Calculated properties

When the reaction MoO2Br* + H2 → MoHO2* + HBr on TiN(111) with 1 ML of O in the next N positions and H on 1/3 of the O, holding the O-MoO2Br* left by O-H* + MoO2Br2 → O-MoO2Br* + HBr (0.93 nm² supercell) is calculated with r2SCAN+rVV10 (remark: not checked against measurements; a lower path may exist; a structure isn't fully relaxed), the saddle-point energy relative to the isolated reactants is 1.65 eV.